At the PBE level, orthorhombic HfTi2TaSi4 in #47 shows a theoretical band gap of 0.0 eV.
At the PBE level, orthorhombic W2SeO9 in #65 shows a volume of 14 Å³/atom.
At the r2SCAN level, RuCoNi in C2/m (-1.5% uniaxial strain along [010]) shows a volume of 12 Å³/atom.
At the PBEsol level, cubic ordered Ga0.75Al0.25N in #215 (+1.6% biaxial strain in the (001) plane, other dimensions held) (remark: without LO-TO splitting) shows a highest zone-center phonon of 667 cm-1.
According to r2SCAN, RbMn2F5 in Imma has a magnetic moment of 0.0 μB/atom.
At the WC level, tetragonal TiNbN2 in #141 (remark: doubtful: it includes the strain energy of another functional's geometry) shows an energy relative to the P-6m2 structure of -93.52 meV/atom.
At the HSE06@PBE level, CaSe2 in I4/mmm (+2% uniaxial strain along [001]) shows a theoretical band gap of 0.9 eV.
According to PET-OMAD-S (machine-learned potential), In3GaAs2Sb2 in P-4m2 (remark: without LO-TO splitting) has a highest zone-center phonon of 212 cm-1.
According to PBEsol, trigonal YScAlN3 in #156 (+0.5% biaxial strain in the (0001) plane) has a lowest optical phonon at the zone centre (negative if imaginary) of 145.8 cm⁻¹.
According to PBEsol, rhombohedral FeCo3S8 in #148 has a density of states within about 0.4 eV of the Fermi level of 0.525 states/eV per atom, a spin polarisation near the Fermi level of 35.08 % and a largest spin moment on one atom of 0.655 μB.
At the PBE level, cubic BaPbZrSnO6 in #216 shows a lattice constant a of 8.340 Å, a density of 7.449 g/cm³ and a mean distance to the nearest neighbour of 2.253 Å.
At the PBEsol level, ferroelectric LiTaO3 in #161 (+2% uniaxial strain along [11-20], other dimensions held) (remark: doubtful) shows a hole mass (harmonic mean over directions) of 2.362 m_e.
At the LDA level, monoclinic SbGaSe2Te in #12 (+3% biaxial strain in the (100) plane) (remark: doubtful) shows a density of states within about 0.2 eV of the Fermi level of 0.276 states/eV per atom.
At the r2SCAN level, tetragonal TiTa2Nb2Ru5 in #123 (+3% biaxial strain in the (001) plane) shows a density of states within about 0.2 eV of the Fermi level of 1.171 states/eV per atom and a mean in-plane stress, positive in tension of 6.190 GPa.
At the PBEsol level, monoclinic CoPt3Ni2 in #12 (-1.5% biaxial strain in the (001) plane) shows a magnetic moment of 0.7 μB/atom.
At the vdW-DF-cx level, rhombohedral TiMn3O6 in #146 (remark: doubtful) shows an electron effective mass of 2.24 m_e.
According to r2SCAN, dhcp Al in P63/mmc has a lowest optical phonon at the zone centre (negative if imaginary) of 94.57 cm⁻¹.
According to r2SCAN+rVV10, orthorhombic MgHg2ZnO4 in #47 (remark: doubtful: it includes the strain energy of another functional's geometry) has a formation energy of -1.1 eV/atom.
According to PBEsol, stannite Cu2HgSnSe4 in #121 has a formation energy of -0.3 eV/atom.
At the vdW-DF-C09 level, Ti3Al3C5 in P63/mmc (at 5 GPa) shows a density of states within about 0.4 eV of the Fermi level of 0.128 states/eV per atom.
According to r2SCAN, monoclinic ordered Sn1.5Si1.5N4 in #6 has a volume of 13 Å³/atom.
According to PBE, trigonal YScGaN3 in #156 has a lattice constant a of 3.268 Å, a lattice constant c of 7.778 Å, a density of 5.670 g/cm³, a mean distance to the nearest neighbour of 2.265 Å, a shortest distance from Y to its first shell of neighbours of 2.368 Å and a longest distance from Y to its first shell of neighbours of 2.368 Å.
According to GLLB-SC, Na2SiO3 in Cmc21 (+2.4% biaxial strain in the (010) plane) (remark: doubtful) has a hole mass (harmonic mean over directions) of 4.192 m_e.
According to PBEsol, orthorhombic InCuO in #67 has a formation energy of -0.5 eV/atom.
At the PBE level, ZrTeO4 in Cmmm shows a formation energy of -2.1 eV/atom.
According to r2SCANh, monoclinic HfGe2SiO8 in #6 (-0.8% biaxial strain in the (001) plane) has a theoretical band gap of 3.5 eV.
According to PBEsol, Mg2Cd4SeTe5 in Pmm2 has a bulk modulus of 41 GPa.
At the PET-OMat-S (machine-learned potential) level, rhombohedral RuCoSi4 in #166 (remark: without LO-TO splitting) shows a highest zone-center phonon of 335 cm-1.
At the PBE level, monoclinic Fe6ZnSi in #10 shows a volume of 12 Å³/atom.
According to PBEsol, tetragonal BAlP2 in #115 has a volume of 16 Å³/atom.
At the PBE level, cubic Cs2TlBiBr6 in #225 (-0.75% biaxial strain in the (001) plane) shows an energy relative to the unstrained cell of 0.622 meV/atom and a mean in-plane stress, positive in tension of -0.277 GPa.
At the r2SCAN level, tetragonal SrSnO3 (+3% biaxial strain in the (100) plane) (remark: doubtful: two programs disagree under PBEsol) shows an energy relative to the unstrained cell of 21.13 meV/atom.